When ordered PdGe0.5Si0.5 [Pmn2_1] is calculated with DFT-r2SCAN, the theoretical VBM–CBM gap is 0.00 eV.

When Th2AsPTe2 [P-4m2] is calculated with DFT-r2SCAN, the a-axis length is 4.314 angstrom, the cell length c is 8.771 angstrom, the calculated density is 8.394 g/cm^3 and the average nearest-neighbor distance is 3.080 angstrom.

When ordered Sn0.5Si0.5O2 [P2] (biaxial ε_∥ = +1.6%, (100) plane) is calculated with PBE+D3(BJ), the strain energy is 1.322 meV/atom and the average in-plane normal stress (+ tensile, − compressive) is 0.972 GPa.

We ran DFT-PBEsol on WNbCo6 [P-6m2] and found that its volume is 11.3 Å³/atom.

When HfSnS4 [Pc] is calculated with DFT-PBE, the volume is 21.3 Å³/atom.

We ran SevenNet-l3i5 (machine-learned potential) on HgAlInTe2Se2 [C2] and found that its min. optical phonon freq. at Γ (imag. as negative) is 33.13 1/cm.

We ran PBE+D3(BJ) on WMo2S6 [Cm] (+1.5% uniaxial strain along [010], other dimensions held) and found that its strain energy is 2.621 meV/atom and its stress along the uniaxial loading direction (positive for tension) is 3.408 GPa.

When ZnO [P6_3mc] is calculated with DFT-r2SCAN, the C13 is 107.6 GPa, the C33 is 234.3 GPa, the C44 is 36.20 GPa, the Voigt-Reuss-Hill Poisson ratio ν_VRH is 0.373, the longitudinal wave velocity of the polycrystalline aggregate is 5.989 km s⁻¹ and the transverse elastic wave velocity in the polycrystal is 2.692 km s⁻¹. Experimentally, ZnO (hexagonal, P63mc) has a Poisson's ratio of 0.358 (polycrystal, 293 K). Experimentally, ZnO (hexagonal, point group 6mm, P63mc) has a longitudinal speed of sound of 6400 m/s (single crystal, extensional mode). Experimentally, ZnO (wurtzite, P63mc) has a transverse speed of sound of 2945 m/s.